Simulation summary

compound  space group  case  theory  remark  me* [m_0]  experimental value
SrLu2HfO6  R-3  ε_biax = -1% in the (0001) plane  DFT-PBEsol  -  0.43  -
CuNCO  P21/m  +1.5% biaxial strain in the (001) plane  DFT (LDA)  doubtful  4.45  -
Ag2SiO3 (silver metasilicate)  P212121  -1.6% [010] uniaxial strain  DFT-r2SCAN  -  0.51  -
HgSe (mercury selenide)  P3221  -  mBJ  -  0.49  HgSe (zinc blende, F-43m): electron mass = 0.03 m_e
B4NP2As  P3m1  -  DFT-HSE06  -  0.28  -
NaHg2GaS4  I-42m  ε_biax = +1.5% in the (001) plane  SOGGA  -  0.11  -
CsClF  I4/mmm  -  DFT-PBEsol  -  2.07  -
NaSrSbCl6  P312  keeping the NaCaSbCl6 lattice  BLYP  doubtful  1.74  -
TlInB2O6  R-3  ε_biax = -2% in the (11-20) plane  DFT-PBEsol  -  0.45  -
Ga2Te5 (digallium pentatelluride)  I4/m  +2% [100] uniaxial strain  DFT (LDA)  doubtful  0.18  -
SrRhO6Br  P312  -  MS2  doubtful  1.75  -
Ag3NbSeTe3  R3m  -  DFT-r2SCAN  -  1.09  -
C38H40Cl6N6O2S2  P-1  -  DFT (LDA)  doubtful: the cell isn't fully relaxed  0.83  -
LiScO2 (lithium scandate)  R-3m  -  PBEsol+U  -  0.57  -
W2Mo2SeTe7  P3m1  +1% [1-100] uniaxial strain  GLLB-SC  -  0.71  -
RbMgP  P4/nmm  -  DFT-r2SCAN  -  0.21  -
PtS (platinum(II) sulfide)  P42/m  +2.25% shear deformation between [100] and [001]  GFN1-xTB (tight binding)  -  0.48  -
C6H13ClN2  Cmc21  at 1 GPa  HSE06+D3(BJ)  -  1.25  -
Ag3AlGa2S6  P31c  +1.6% [11-20] uniaxial strain  DFT-PBEsol  -  0.34  -
wakefieldite (yttrium orthovanadate)  -  -  DFT-PBEsol  -  1.10  -
C14H18Br2N2Pd  P-1  at 2 GPa  r2SCAN+D3(BJ)  doubtful  5.17  -
Ca4PSe2Cl  I4/mmm  -  DFT-r2SCAN  doubtful  0.42  -
POF  P21  -  HSE06+D3(BJ)  doubtful  1.40  -
SrAsH  R3m  ε_biax = +1.5% in the (0001) plane, all other strains zero  vdW-DF-cx  -  0.35  -